First-principles data

Compound & Symmetry & Functional & Result \\
\hline
rhombohedral K$_{2}$Ge(OH)$_{6}$ & R$\bar{3}$, no. 148 & r2SCAN + SOC & magnitude of the valence-band spin splitting 0.00 meV; valence-band spin-splitting coefficient α 0.00 eV Å; conduction-electron spin splitting 0.00 meV; CB spin-splitting coefficient α 0.00 eV Å \\
monoclinic Cs$_{3}$RbMg$_{2}$Pb$_{2}$ & Pm, no. 6 & r2SCAN + SOC & magnitude of the valence-band spin splitting 35 meV; conduction-electron spin splitting 10 meV; CB spin-splitting coefficient α 0.54 eV Å \\
monoclinic Rb$_{3}$Y$_{2}$SbTe$_{6}$ & C2/m, no. 12 & r2SCAN + SOC & magnitude of the valence-band spin splitting 0.00 meV; valence-band spin-splitting coefficient α 0.00 eV Å; conduction-electron spin splitting 0.00 meV; CB spin-splitting coefficient α 0.00 eV Å \\
rhombohedral NaCoSeS & R3m, no. 160 & r2SCAN + SOC & magnitude of the valence-band spin splitting 0.00 meV; conduction-electron spin splitting 11 meV \\